compound & symmetry & system & theory & result \\
\hline
Mg₂Hg₃Se₃Te₂ & R3m, No. 160 & - & GGA-PBEsol & wavenumber of the lowest-lying optical phonon at the Brillouin zone centre (negative if imaginary) 16.55 cm^-1 \\
TiTaMo₂ & F4̄3m, No. 216 & - & HSE & wavenumber of the lowest-lying optical phonon at the Brillouin zone centre (negative if imaginary) 156.3 cm^-1 \\
ordered Cd₀.₂₅Hg₀.₇₅Te & P4̄m2, No. 115 & on the lattice of MgHg3Te4 & PET-MAD-S 1.6 (machine-learned potential) & wavenumber of the lowest-lying optical phonon at the Brillouin zone centre (negative if imaginary) 13.62 cm^-1 \\
Ca₃AlN₃ & P4/mmm, No. 123 & - & HSE & wavenumber of the lowest-lying optical phonon at the Brillouin zone centre (negative if imaginary) 114.7 cm^-1 \\
PdNiGe & P4/nmm, No. 129 & -0.75% biaxial strain in the (110) plane & GGA-PBEsol & wavenumber of the lowest-lying optical phonon at the Brillouin zone centre (negative if imaginary) 99.08 cm^-1 \\
beta-Sn & I4₁/amd, No. 141 & +1.6% biaxial strain in the (100) plane & optB88-vdW & wavenumber of the lowest-lying optical phonon at the Brillouin zone centre (negative if imaginary) 40.48 cm^-1 \\
monoclinic InVO₄ & C2/m, No. 12 & - & GGA-PBEsol & wavenumber of the lowest-lying optical phonon at the Brillouin zone centre (negative if imaginary) 40.67 cm^-1; direction-averaged optical dielectric constant 4.151; directionally averaged long-wavelength refractive index 2.037 \\
MgZnSn2As4 & I-4 & -1% biaxial strain in the (100) plane & PET-OMat-S (machine-learned potential) & wavenumber of the lowest-lying optical phonon at the Brillouin zone centre (negative if imaginary) 55.98 cm^-1 \\
Cu2CdPbS2Se2 & C2 & +3.6% shear strain between [010] and [100] & GGA-PBEsol & wavenumber of the lowest-lying optical phonon at the Brillouin zone centre (negative if imaginary) 52.31 cm^-1 \\
Zr₄RuCu & Cmmm, No. 65 & +0.5% biaxial strain in the (100) plane & PET-OMAD-S (machine-learned potential) & wavenumber of the lowest-lying optical phonon at the Brillouin zone centre (negative if imaginary) 92.32 cm^-1 \\
In₃BN₃P & P3m1, No. 156 & +2% biaxial strain in the (11-20) plane, other dimensions held & N12 & wavenumber of the lowest-lying optical phonon at the Brillouin zone centre (negative if imaginary) 62.52 cm^-1 \\
SnZn₄Te₂Se₃ & Cm, No. 8 & - & PET-OMAD-S (machine-learned potential) & wavenumber of the lowest-lying optical phonon at the Brillouin zone centre (negative if imaginary) 35.52 cm^-1 \\